r²SCAN predicts that Ti2TaP (Cmcm) has a distance between the nearest titanium and phosphorus atoms of 2.48 Å and a distance between the nearest tantalum and phosphorus atoms of 2.62 Å.

r²SCAN+rVV10 gives C10H24Cl3CuN (P-1) a distance between the nearest nitrogen and hydrogen atoms of 1.03 Å, a distance between the nearest hydrogen and carbon atoms of 1.09 Å and a distance between the nearest copper and chlorine atoms of 2.20 Å.

r²SCAN+U predicts that Rb3BiPu2O9 (C2) has a distance between the nearest plutonium and oxygen atoms of 1.86 Å, a distance between the nearest bismuth and oxygen atoms of 2.10 Å and a distance between the nearest rubidium and oxygen atoms of 3.04 Å.

r²SCAN gives ScNiCuIn (F-43m) a distance between the nearest nickel and indium atoms of 2.73 Å, a distance between the nearest scandium and copper atoms of 2.73 Å and a distance between the nearest scandium and nickel atoms of 2.73 Å.

r²SCAN gives Zr2Zn16In (R3m) a smallest zinc–zinc separation d_min of 2.45 Å, a distance between the nearest zinc and indium atoms of 2.67 Å and a distance between the nearest zirconium and zinc atoms of 2.92 Å.

r²SCAN+rVV10 gives Ba3Zn2Sb4 (C2/m) a distance between the nearest zinc and antimony atoms of 2.74 Å and a distance between the nearest barium and antimony atoms of 3.45 Å.

r²SCAN gives Sr2Pd3Ga2 (C2/m) a distance between the nearest palladium and gallium atoms of 2.50 Å and a distance between the nearest strontium and gallium atoms of 3.17 Å.

r²SCAN gives L11 CoPt (R-3m) a distance between the nearest cobalt and platinum atoms of 2.64 Å.

r²SCAN predicts that Zr5TiGa3 (P63/mcm) has a distance between the nearest zirconium and gallium atoms of 2.77 Å, a smallest titanium–titanium separation d_min of 2.90 Å and a smallest zirconium–zirconium separation d_min of 2.90 Å.

r²SCAN predicts that CsEr2Cu3S5 (Cmcm) has a distance between the nearest copper and sulfur atoms of 2.23 Å, a distance between the nearest erbium and sulfur atoms of 2.68 Å and a distance between the nearest cesium and sulfur atoms of 3.38 Å.

r²SCAN gives Ag2Mg2SeO6 (C2/m) a distance between the nearest selenium and oxygen atoms of 1.77 Å, a distance between the nearest magnesium and oxygen atoms of 2.07 Å and a distance between the nearest silver and oxygen atoms of 2.12 Å.

r²SCAN+rVV10 predicts that Tl3TiBr7 (Cm) has a distance between the nearest titanium and bromine atoms of 2.49 Å and a distance between the nearest thallium and bromine atoms of 2.94 Å.